## ZnBr2, neutral Zn vacancy in a sheet, 36-atom cell, Zn-rich
r2SCAN+D3(BJ)-ATM results
remark: doubtful: it includes the strain energy of another functional's geometry
E_form: 4.62 eV

## SrMg2Y [P4/mmm, no. 123], neutral yttrium on the strontium site, 32-atom cell, from the pure elements
DFT-LDA results
remark: doubtful: it includes the strain energy of another functional's geometry
E_form: 0.49 eV

## Pt5AgSi [P4/mmm, no. 123], neutral hydrogen at an interstitial site, 28-atom cell, from the pure elements
PET-OMAD-S (machine-learned potential) results
E_form: -0.11 eV

## Ba2SnBiO6 [Fm-3m, no. 225], neutral missing tin atom, 40-atom cell, from the pure elements
PET-MAD-S 1.6 (machine-learned potential) results
E_form: 4.80 eV

## PtPdGe4 [R-3m, no. 166], neutral palladium on the platinum site, 24-atom cell, from the pure elements
MACE-MPA-0 (machine-learned potential) results
E_form: 0.35 eV

## Cd2ZnS2Se [R3, no. 146], neutral missing sulfur atom (next to 2 Cd and 2 Zn), 48-atom cell, from the pure elements
r2SCAN meta-GGA results
E_form: 2.97 eV

## Ba4Hf3TiO12 [Amm2, no. 38], neutral missing oxygen atom (site 1 of 5), 40-atom cell, from the pure elements
r2SCAN meta-GGA results
remark: doubtful: it includes the strain energy of another functional's geometry
E_form: 7.07 eV

## Cu2ZrSSeTe [P-1, no. 2], neutral copper on the sulfur site, 24-atom cell, from the pure elements
r2SCAN meta-GGA results
E_form: 4.39 eV

## V5GaGe2 [C2/c, no. 15], neutral germanium on the gallium site, 32-atom cell, from the pure elements
rev-vdW-DF2 results
remark: doubtful: it includes the strain energy of another functional's geometry
E_form: -0.25 eV

## PtNi5Ga2 [I4/mmm], neutral Ni vacancy (next to 4 Ga and 8 Ni), 32-atom cell, from the pure elements
MACE-MPA-0 (machine-learned potential) results
E_form: 1.14 eV

## Sc7Ga3N2 [Cmmm, no. 65], neutral missing gallium atom (next to 2 Ga and 10 Sc), 24-atom cell, from the pure elements
optB88-vdW results
remark: doubtful: it includes the strain energy of another functional's geometry
E_form: 2.88 eV

## In5GaNAs5 [P1, no. 1], neutral missing arsenic atom (site 4 of 5), 24-atom cell, from the pure elements
MACE-MPA-0+D3(BJ) (machine-learned potential) results
E_form: 1.75 eV

## RuCo3Si8 [Fmmm, no. 69], neutral ruthenium on the silicon site, 24-atom cell, from the pure elements
HSE06 hybrid DFT results
remark: doubtful: it includes the strain energy of another functional's geometry
E_form: 0.70 eV

## In3GaP3As [P3m1, no. 156], neutral missing phosphorus atom (next to 4 In), 32-atom cell, from the pure elements
PET-OMat-S (machine-learned potential) results
E_form: 2.04 eV

## MgSc3Au2 [Pmc21], neutral Mg vacancy, 24-atom cell, from the pure elements
r2SCAN meta-GGA results
E_form: 1.82 eV

## Ba2SrBr6 [P31m], neutral Ba interstitial, 27-atom cell, from the pure elements
r2SCAN meta-GGA results
remark: doubtful
E_form: 2.41 eV

## Pd7Ag5 [Pmm2, no. 25], neutral missing silver atom (next to 6 Ag and 6 Pd), 36-atom cell, Pd-rich
DFT (PBEsol) results
E_form: 1.23 eV

## BaAu12 [C2/m, no. 12], neutral helium at an interstitial site, 26-atom cell, Au-rich
PET-OMAD-S (machine-learned potential) results
E_form: 2.14 eV

## BaPbO3 [Imma, no. 74], neutral xenon at an interstitial site, 30-atom cell, from the pure elements
DFT (PBEsol) results
E_form: 7.06 eV

## La2Zn3MnGe4 [P-4m2, no. 115], neutral manganese interstitial, 30-atom cell, from the pure elements
DFT (PBEsol) results
E_form: 1.83 eV

## Ba2AlTe4 [P21/m, no. 11], neutral missing aluminum atom, 28-atom cell, from the pure elements
r2SCAN meta-GGA results
remark: doubtful
E_form: 3.78 eV

## Rb2HfClBr5 [I4mm, no. 107], neutral missing rubidium atom, 36-atom cell, from the pure elements
DFT (PBEsol) results
remark: doubtful: the cell's symmetry or starting geometry may have kept it from a lower structure
E_form: 4.64 eV

## NiCo2Te4 [I41/amd, no. 141], neutral missing nickel atom, 28-atom cell, from the pure elements
DFT (PBEsol) results
remark: doubtful: it relaxed to a cell whose proportions differ from the given one's by over 8%
E_form: 0.51 eV

## RuRh2NiAl4 [P4mm, no. 99], neutral missing rhodium atom (8-fold site), 32-atom cell, from the pure elements
r2SCAN meta-GGA results
E_form: 2.64 eV